OsBiO4 [Pnna] was studied in r²SCAN linear response, Monte Carlo, where its Néel temperature from linear-response theory equals 404 K.